Simulation summary

Calculations on the As-F pair (As(Si)–F(O)) in quartz (silicon dioxide) (space group P3_221) (charge -1, spin 1/2, about C1 symmetry, nucleus: As with 3 O at 1.83 to 2.04 Å, part of the defect and with the most spin) with HSE06 (remark: this charge is never the stable one; the isotropic part lacks core polarization; in a test radical the isotropic part was over 25% off the all-electron value) yield a ⁷⁵As hyperfine principal component A_1 (ordered by increasing magnitude) of -66.0 MHz, a ⁷⁵As principal hyperfine coupling constant of intermediate magnitude of -79.7 MHz and an arsenic-75 hyperfine tensor eigenvalue with the largest absolute value of 801 MHz.